Al1 Ge4 In3 O14 in R-3m
functional: r²SCAN
remark: doubtful: the cell and its end members may not have kept one structure
enthalpy of mixing ΔH_mix from the Fd-3m end members In2Ge2O7 and Al2Ge2O7: -6.541 meV atom⁻¹